{"compound": "NaAlSe2", "space_group": "I4/mcm", "method": "PBEsol+D3(BJ)", "bulk elastic modulus [GPa]": 39}
{"compound": "SrAuAs (strontium gold arsenide)", "space_group": "P6_3/mmc", "method": "vdW-DF3-opt2", "volume [Å3/atom]": 25}
{"compound": "Hf3Ti3CoSeS", "space_group": "P-6", "system": "+1.6% biaxial strain in the (0001) plane", "method": "HISS+SOC", "calculated band gap [eV]": 0.0}
{"compound": "Cu2CaGeTe4", "space_group": "Ama2", "method": "GAM", "remark": "doubtful: it includes the strain energy of another functional's geometry", "total-energy difference E − E(ordered I-42m) [meV per atom]": 149.5}
{"compound": "Ti4TaGe5 (titanium tantalum germanide)", "space_group": "P4/mmm", "method": "PET-OMat-S (machine-learned potential)", "C11 [GPa]": 163.8, "C12 [GPa]": 92.27, "C13 [GPa]": 103.3, "C33 [GPa]": 180.3, "C44 [GPa]": 16.22}
{"compound": "intermetallic V3Pd2Pt", "space_group": "P4/mmm", "system": "under uniaxial strain of +2.4% in the [110] direction", "method": "TPSS", "DOS near EF (about ±0.2 eV) [states/eV per atom]": 0.891}
{"compound": "SrGeBr6", "space_group": "Fm-3m", "method": "SCAN", "me* [mₑ]": 0.35}
{"compound": "Ba2OsP2 (barium osmium phosphide)", "space_group": "I4/mmm", "system": "3 GPa", "method": "PBEsol", "volume [Å3/atom]": 27}